DFT results

Calculations on an O vacancy in amorphous In-Zn oxide (In:Zn = 1:1) (Fermi level at the conduction band minimum, against ½O2) with HSE06 (relaxed in HSE06) (remark: a learned potential made the glass; not checked against measurements) yield a standard deviation over samples of the lowest formation energy plus long-range migration barrier, charge +2 of 0.26 eV.